First-principles data

Formula & Symmetry & Theory & Bulk elastic modulus [GPa] \\
\hline
intermetallic La₂Mg₁₇ & R3̄m & DFT (r2SCAN) & 40 \\
Bi₂Pd₂O₇ (bismuth palladium oxide) & Fd3̄m & DFT (r2SCAN) & 186 \\
intermetallic La₃Pt₄Zn₄ & Immm & DFT (r2SCAN) & 102 \\
Tl2Cu3(SeO3)6 & P-1 & DFT (r2SCAN) & 29 \\
Mg₃In₂F₈ (magnesium indium fluoride) & C2/m & r²SCAN+rVV10 & 23 \\
NiIr₂O₆ (nickel iridium oxide) & P321 & r²SCAN+U & 239 \\
Mn3Si & I4/mmm & DFT (r2SCAN) & 150 \\
delafossite copper scandium oxide & R3̄m & DFT (r2SCAN) & 150 \\
FeIr3Al2 & P4/mmm & DFT (r2SCAN) & 252 \\
C12A7 (Ca₁₂Al₁₄O₃₃) & I4̄ & DFT (r2SCAN) & 105 \\
C₆H₄CuN₅ & P1̄ & r²SCAN+rVV10 & 24 \\
Bi₃In₃S₈ (bismuth indium sulfide) & R3̄m & r²SCAN+rVV10 & 61 \\